When SrO2 (Immm) is calculated with r²SCAN, the r2SCAN gap without the coupling is 2.70 eV.

When ScAgGe$_2$ (P4/mmm, no. 123) is calculated with r²SCAN, the states at the Fermi level per eV per atom of its element (Sc 3d) is 0.64, the states at the Fermi level per eV per atom of its element (Ag 4d) is 0.079, the states at the Fermi level per eV per atom of its element (Ge 4s) is 0.057 and the states at the Fermi level per eV per atom of its element (Ge 4p) is 0.37.

When SrGaAl$_3$ (I4mm, no. 107) is calculated with r²SCAN, the electrons per atom (filled shells, Ga 4s) is 1.1, the band centre from the Fermi level (filled shells, Ga 4s) is -7.13 eV, the electrons per atom (filled shells, Ga 4p) is 2.6, the band centre from the Fermi level (filled shells, Ga 4p) is -3.08 eV, the electrons per atom (filled shells, Al 3p) is 2.3 and the band centre from the Fermi level (filled shells, Al 3p) is -3.43 eV.

When Sr$_3$PaO$_6$ (R$\bar{3}$, no. 148) is calculated with r²SCAN, the mean Bader basin volume (Sr) is 18.0 Å³, the mean Bader basin volume (Pa) is 15.8 Å³ and the mean Bader basin volume (O) is 18.2 Å³.

We ran r²SCAN on Cr2Th3N6 (I4/mmm) and found that its formation energy is -1.48 eV per atom.

When ScHf2Mn9 (P1) is calculated with r²SCAN, the bulk modulus is 70 GPa.

We ran r2SCAN+rVV10 on SrLaCuTe$_3$ (Cmcm, no. 63) and found that its mean Bader charge (Sr) is 1.50 e, its mean Bader charge (La) is 1.71 e, its mean Bader charge (Cu) is 0.14 e and its mean Bader charge (Te) is -1.12 e.

When RbGaSiO$_4$ (P31c, no. 159) is calculated with r²SCAN, the electrons per atom (filled shells, Si 3p) is 0.9, the band centre from the valence band top (filled shells, Si 3p) is -3.63 eV, the electrons per atom (filled shells, O 2p) is 5.1 and the band centre from the valence band top (filled shells, O 2p) is -2.10 eV.

We ran r2SCAN+rVV10 on Cs2Be2S3 (C2/c) and found that its formation energy is -1.32 eV per atom.

We ran r2SCAN+U on MgCoTeO6 (P-31c) and found that its hole mass (in the ab plane) is 15 m_e and its hole mass (along c) is 4.6 m_e.

We ran r2SCAN+rVV10 on C$_7$H$_5$NO$_4$ (P$\bar{1}$, no. 2) and found that its energy above hull is 396 meV/atom, its cohesive energy is 5.11 eV/atom and its density is 1.72 g/cm³.

We ran r2SCAN+rVV10 on BaHoAgSe$_2$S (Cmcm, no. 63) (remark: 4f levels left out) and found that its energy above hull is 0.0 meV/atom and its density is 6.56 g/cm³.

When YBe$_3$As$_3$ (R$\bar{3}$, no. 148) is calculated with r²SCAN, the hole mass (in the ab plane) is 0.24 m_e and the hole mass (along c) is 0.45 m_e.

We ran r2SCAN+rVV10 on Sr2Sb3 (P21/c) and found that its elastic constant (C11) is 62.3 GPa, its elastic constant (C12) is 23.8 GPa, its elastic constant (C13) is 22.1 GPa, its elastic constant (C22) is 64.6 GPa, its elastic constant (C23) is 19.4 GPa and its elastic constant (C33) is 66.5 GPa.

We ran r²SCAN on Rh$_6$Ga$_2$B (Fm$\bar{3}$m, no. 225) and found that its interband ε2 (3 eV) is 13 and its interband ε2 (5 eV) is 6.4.

When BaZn$_2$SbAs (P4/nmm, no. 129) is calculated with HSE06, the calculated band gap with spin-orbit coupling is 0.00 eV.

When Cu$_2$MgTiSe$_4$ (I$\bar{4}$2m, no. 121) is calculated with r²SCAN, the calculated band gap is 0.87 eV.

We ran r²SCAN on Mg$_3$Ag$_4$Ga (I4/mmm, no. 139) and found that its interband ε2 (0.5 eV) is 85, its interband ε2 (0.75 eV) is 31, its interband ε2 (1 eV) is 29, its interband ε2 (1.25 eV) is 16, its interband ε2 (1.5 eV) is 15 and its interband ε2 (2 eV) is 23.

When ordered K$_{0.5}$Li$_{1.5}$PaSe$_3$ (C2/m, no. 12) is calculated with r2SCAN+rVV10, the energy above hull is 71 meV/atom, the cohesive energy is 4.47 eV/atom, the density is 5.34 g/cm³ and the formation energy with spin-orbit coupling is -1.496 eV/atom.

When Li$_4$TaVO$_6$ (C2, no. 5) is calculated with r2SCAN+U, the mean electron effective mass is 3.90 electron masses.

When ordered La$_4$Sb$_{1.5}$As$_{1.5}$ (C2, no. 5) is calculated with r2SCAN+rVV10, the resistivity times mean free path along worst axis is 41.6 ×10⁻¹⁶ Ω m² and the spin polarisation of current is -18 %.

When A-site-ordered perovskite NdCu₃Fe₄O₁₂ is calculated with r2SCAN+U, the field gradient's asymmetry (Fe) is 0.00, the field gradient Vzz (O) is -8.46 ×10²¹ V/m², the field gradient's asymmetry (O) is 0.98, the quadrupole coupling size (O) is 5.24 MHz and the highest NQR line (O) is 1.39 MHz.

We ran r²SCAN on NiAsS (Pmn21) and found that its plasma frequency is 3.22 eV, its rms Fermi velocity is 3.63 ×10⁵ m/s, its resistivity times mean free path is 19.9 ×10⁻¹⁶ Ω m², its lowest plasma frequency is 2.66 eV, its highest plasma frequency is 3.47 eV and its resistivity times mean free path along best axis is 18.0 ×10⁻¹⁶ Ω m².

We ran r²SCAN on SrIrIn$_4$ (Cmcm, no. 63) and found that its calculated band gap is 0.00 eV.

When Mg$_4$Ag$_2$Au$_3$ (C2/m, no. 12) is calculated with r²SCAN, the volume is 17.6 Å³ per atom.

We ran r²SCAN on ScNiAl$_3$ (P2$_1$/m, no. 11) and found that its quadrupole coupling size (Ni) is 10.3 MHz and its highest NQR line (Ni) is 5.18 MHz.

When K$_3$Ca$_2$UO$_6$ (C2/m, no. 12) is calculated with r2SCAN+U, the electrons per atom (filled shells, K 3p) is 5.9, the band centre from the valence band top (filled shells, K 3p) is -13.70 eV, the electrons per atom (filled shells, U 6d) is 1.7, the band centre from the valence band top (filled shells, U 6d) is -3.63 eV, the electrons per atom (filled shells, U 5f) is 2.6 and the band centre from the valence band top (filled shells, U 5f) is -1.49 eV.

When Nd$_3$TaO$_7$ (C222$_1$, no. 20) is calculated with HSE06 (remark: 4f levels left out), the calculated band gap is 5.14 eV.

We ran r²SCAN on TiCuSn (P63mc) and found that its resistivity times mean free path along worst axis is 73.0 ×10⁻¹⁶ Ω m².

When NiSiAsP$_2$ (Cm, no. 8) is calculated with r²SCAN, the mean interband ε2 from 800 to 2500 nm is 15.

We ran r²SCAN on Sm$_4$Mg$_3$Co$_2$ (P2/m, no. 10) and found that its largest spin moment within a sphere without 4f moments is 1.29 μB.

We ran r²SCAN on V$_6$PdSi (Pm$\bar{3}$, no. 200) and found that its elastic constant (C11) is 354 GPa, its elastic constant (C12) is 132 GPa and its elastic constant (C44) is 81.1 GPa.